| compound | space group | case | functional | remark | electron effective mass [electron masses] |
|---|---|---|---|---|---|
| InAl2Sb3 | Imm2 | +1.5% shear strain between [010] and [100] | mBJ | doubtful | 0.09 |
| 2H-YCuO2 | - | +2.4% biaxial strain in the (10-10) plane, other dimensions held | LDA | - | 0.66 |
| NaPbCoH6 | Cm | - | r2SCAN | doubtful | 0.83 |
| Ag2CuPO4 | P1 | -0.8% uniaxial strain along [001] | BEEF-vdW | - | 0.91 |